Calculated properties

formula  symmetry  system  method  r_min(Cu–As), charge state q = 0 [Å]  displacement of Cu from the lattice site in charge state 0 [Å]  r_min(Cu–As), charge state q = -1 [Å]  displacement of Cu from the lattice site in charge state -1 [Å]  r_min(Cu–As), charge state q = -2 [Å]  displacement of Cu from the lattice site in charge state -2 [Å]
AlGa7As8  #216  substitutional copper on the gallium site (Cu_Ga), chemically ordered alloy, 4a site, 4 As neighbors, mean bond length 2.46 Å  r2SCAN  2.35  0.00  2.36  0.03  2.34  0.02